First-principles data

formula; symmetry; method; formation energy [eV per atom]
TmSc(BO3)2; R-3; DFT-HSE06; -3.22
UNiZn; P-62m; DFT-r2SCAN; -0.20